First-principles data

Compound, Symmetry, Case, Functional, net magnetization [Bohr magnetons per atom]
CdMnO3, I4/mcm, cell parameters taken from CdTiO3, HSE06 hybrid DFT, 0.60